Calculated properties

CaAgAs (P-6m2) was studied in r²SCAN, where its stiffness matrix element C13 equals 15.93 GPa, its stiffness matrix element C33 equals 92.30 GPa, its stiffness matrix element C44 equals 15.91 GPa, its Poisson's ratio (Voigt–Reuss–Hill average) equals 0.312, its aggregate compressional wave velocity VP equals 4.200 km s⁻¹ and its transverse acoustic velocity vT in polycrystalline form equals 2.196 km s⁻¹.

CaSn2Te3 (P-3m1) was studied in BEEF-vdW, where its stiffness matrix element C13 equals 26.25 GPa, its stiffness matrix element C33 equals 57.13 GPa, its stiffness matrix element C44 equals 32.61 GPa, its Poisson's ratio (Voigt–Reuss–Hill average) equals 0.240, its aggregate compressional wave velocity VP equals 3.529 km s⁻¹ and its transverse acoustic velocity vT in polycrystalline form equals 2.064 km s⁻¹.

Within r2SCAN+D3(BJ), Sn2TeS6 (P-31m) is found to have a stiffness matrix element C13 of 11.32 GPa, a stiffness matrix element C33 of 28.33 GPa, a stiffness matrix element C44 of 8.65 GPa and a Poisson's ratio (Voigt–Reuss–Hill average) of 0.257.

Zn6TeS5 (P31m) was studied in LDA, where its stiffness matrix element C13 equals 47.86 GPa, its stiffness matrix element C33 equals 144.6 GPa, its stiffness matrix element C44 equals 25.27 GPa, its Poisson's ratio (Voigt–Reuss–Hill average) equals 0.325, its aggregate compressional wave velocity VP equals 5.049 km s⁻¹ and its transverse acoustic velocity vT in polycrystalline form equals 2.573 km s⁻¹.

Within r²SCAN, Be2CuScTe4 (I-42m) is found to have a stiffness matrix element C13 of 45.27 GPa, a stiffness matrix element C33 of 87.99 GPa, a stiffness matrix element C44 of 21.32 GPa, a Poisson's ratio (Voigt–Reuss–Hill average) of 0.338, an aggregate compressional wave velocity VP of 3.981 km s⁻¹ and a transverse acoustic velocity vT in polycrystalline form of 1.968 km s⁻¹.

Zr2O (P-3m1) was studied in PBEsol, where its stiffness matrix element C13 equals 114.6 GPa, its stiffness matrix element C33 equals 303.3 GPa, its stiffness matrix element C44 equals 87.13 GPa, its Poisson's ratio (Voigt–Reuss–Hill average) equals 0.281, its aggregate compressional wave velocity VP equals 6.482 km s⁻¹ and its transverse acoustic velocity vT in polycrystalline form equals 3.580 km s⁻¹.

Within r²SCAN, KLaIn2Cl6 (R3) is found to have a stiffness matrix element C13 of 8.87 GPa, a stiffness matrix element C33 of 8.46 GPa, a stiffness matrix element C44 of 4.56 GPa, a Poisson's ratio (Voigt–Reuss–Hill average) of 0.387, an aggregate compressional wave velocity VP of 2.247 km s⁻¹ and a transverse acoustic velocity vT in polycrystalline form of 0.965 km s⁻¹.

Within WC, SrCa2N2 (P-3m1) is found to have a stiffness matrix element C13 of 54.66 GPa, a stiffness matrix element C33 of 74.86 GPa, a stiffness matrix element C44 of 53.25 GPa, a Poisson's ratio (Voigt–Reuss–Hill average) of 0.295, an aggregate compressional wave velocity VP of 5.694 km s⁻¹ and a transverse acoustic velocity vT in polycrystalline form of 3.072 km s⁻¹.

RuSn2 (P4/mmm) was studied in r²SCAN, where its stiffness matrix element C13 equals 54.43 GPa, its stiffness matrix element C33 equals 241.7 GPa, its stiffness matrix element C44 equals 42.25 GPa, its Poisson's ratio (Voigt–Reuss–Hill average) equals 0.290, its aggregate compressional wave velocity VP equals 4.459 km s⁻¹ and its transverse acoustic velocity vT in polycrystalline form equals 2.425 km s⁻¹.

Within r²SCAN, Mo2IrCo (P4/mmm) is found to have a stiffness matrix element C13 of 214.7 GPa, a stiffness matrix element C33 of 501.5 GPa, a stiffness matrix element C44 of 193.1 GPa, a Poisson's ratio (Voigt–Reuss–Hill average) of 0.284, an aggregate compressional wave velocity VP of 6.167 km s⁻¹ and a transverse acoustic velocity vT in polycrystalline form of 3.389 km s⁻¹.

Within PBEsol, SbInF6 (R-3) (remark: doubtful: it relaxed to a cell whose proportions differ from the given one's by over 8%) is found to have a stiffness matrix element C13 of 9.44 GPa, a stiffness matrix element C33 of 36.27 GPa, a stiffness matrix element C44 of 21.99 GPa, a Poisson's ratio (Voigt–Reuss–Hill average) of -0.002, an aggregate compressional wave velocity VP of 2.508 km s⁻¹ and a transverse acoustic velocity vT in polycrystalline form of 1.775 km s⁻¹.

Within r²SCAN, HfPdCu (I4mm) is found to have a stiffness matrix element C13 of 116.6 GPa, a stiffness matrix element C33 of 299.9 GPa, a stiffness matrix element C44 of 65.02 GPa, a Poisson's ratio (Voigt–Reuss–Hill average) of 0.330, an aggregate compressional wave velocity VP of 4.510 km s⁻¹ and a transverse acoustic velocity vT in polycrystalline form of 2.271 km s⁻¹.

Ta2CrCu (P4/mmm) was studied in r²SCAN, where its stiffness matrix element C13 equals 165.1 GPa, its stiffness matrix element C33 equals 280.2 GPa, its stiffness matrix element C44 equals 37.31 GPa, its Poisson's ratio (Voigt–Reuss–Hill average) equals 0.389, its aggregate compressional wave velocity VP equals 4.580 km s⁻¹ and its transverse acoustic velocity vT in polycrystalline form equals 1.952 km s⁻¹.

Within PBEsol, Be3Zn3S4Te2 (P3m1) is found to have a stiffness matrix element C13 of 37.01 GPa, a stiffness matrix element C33 of 154.2 GPa, a stiffness matrix element C44 of 33.10 GPa, a Poisson's ratio (Voigt–Reuss–Hill average) of 0.272, an aggregate compressional wave velocity VP of 5.372 km s⁻¹ and a transverse acoustic velocity vT in polycrystalline form of 3.007 km s⁻¹.

ZrMnPd6 (P4/mmm) (on the lattice of TaMnPd6) was studied in r²SCAN, where its stiffness matrix element C13 equals 170.4 GPa, its stiffness matrix element C33 equals 258.9 GPa, its stiffness matrix element C44 equals 110.3 GPa, its largest on-site spin moment equals 4.289 μ_B, its Poisson's ratio (Voigt–Reuss–Hill average) equals 0.334 and its aggregate compressional wave velocity VP equals 5.227 km s⁻¹.

Within r²SCAN, Ni3Ga (I4/mmm) is found to have a stiffness matrix element C13 of 193.9 GPa, a stiffness matrix element C33 of 230.6 GPa, a stiffness matrix element C44 of 130.1 GPa, a Poisson's ratio (Voigt–Reuss–Hill average) of 0.347, an aggregate compressional wave velocity VP of 5.688 km s⁻¹ and a transverse acoustic velocity vT in polycrystalline form of 2.752 km s⁻¹.

Within r²SCAN, HfTa2Fe3 (P4/mmm) is found to have a stiffness matrix element C13 of 115.8 GPa, a stiffness matrix element C33 of 313.8 GPa, a stiffness matrix element C44 of 76.39 GPa, a largest on-site spin moment of 1.490 μ_B, a Poisson's ratio (Voigt–Reuss–Hill average) of 0.299 and an aggregate compressional wave velocity VP of 4.754 km s⁻¹.

KInF3 (R-3) was studied in PBEsol, where its stiffness matrix element C13 equals 22.50 GPa, its stiffness matrix element C33 equals 38.17 GPa, its stiffness matrix element C44 equals 8.74 GPa, its Poisson's ratio (Voigt–Reuss–Hill average) equals 0.365, its aggregate compressional wave velocity VP equals 3.535 km s⁻¹ and its transverse acoustic velocity vT in polycrystalline form equals 1.627 km s⁻¹.

Within PBEsol, Sr2ZnH6 (P-3m1) is found to have a stiffness matrix element C13 of 24.03 GPa, a stiffness matrix element C33 of 99.20 GPa, a stiffness matrix element C44 of 40.36 GPa, a Poisson's ratio (Voigt–Reuss–Hill average) of 0.192, an aggregate compressional wave velocity VP of 5.143 km s⁻¹ and a transverse acoustic velocity vT in polycrystalline form of 3.177 km s⁻¹.

Within r²SCAN, Ba2PdSe (R-3m) is found to have a stiffness matrix element C13 of 24.88 GPa, a stiffness matrix element C33 of 54.78 GPa, a stiffness matrix element C44 of 23.17 GPa, a Poisson's ratio (Voigt–Reuss–Hill average) of 0.273, an aggregate compressional wave velocity VP of 3.308 km s⁻¹ and a transverse acoustic velocity vT in polycrystalline form of 1.850 km s⁻¹.

stannic selenide (SnSe2) (R-3m) was studied in LDA (remark: doubtful: it relaxed to a cell whose proportions differ from the given one's by over 8%), where its stiffness matrix element C13 equals 21.29 GPa, its stiffness matrix element C33 equals 30.67 GPa, its stiffness matrix element C44 equals 10.12 GPa and its Poisson's ratio (Voigt–Reuss–Hill average) equals 0.286.

Within PBEsol, LiGa3As2Se2 (P-4m2) is found to have a stiffness matrix element C13 of 34.36 GPa, a stiffness matrix element C33 of 67.62 GPa, a stiffness matrix element C44 of 24.65 GPa, a Poisson's ratio (Voigt–Reuss–Hill average) of 0.281, an aggregate compressional wave velocity VP of 4.213 km s⁻¹ and a transverse acoustic velocity vT in polycrystalline form of 2.323 km s⁻¹.

CsRbPdSi2 (P3m1) was studied in vdW-DF-C09, where its stiffness matrix element C13 equals 2.53 GPa, its stiffness matrix element C33 equals 157.4 GPa, its stiffness matrix element C44 equals 0.81 GPa and its Poisson's ratio (Voigt–Reuss–Hill average) equals 0.350.

BiSbSe2Te (P3m1) was studied in r2SCAN+D3(BJ), where its stiffness matrix element C13 equals 17.04 GPa, its stiffness matrix element C33 equals 40.04 GPa, its stiffness matrix element C44 equals 9.45 GPa and its Poisson's ratio (Voigt–Reuss–Hill average) equals 0.288.